DFT (PBEsol) run on hcp Cd finished: resistivity ρ at 300 K = 7.8 μΩ-cm [measured: resistivity 7.5 μΩ cm (hcp, 293 K)]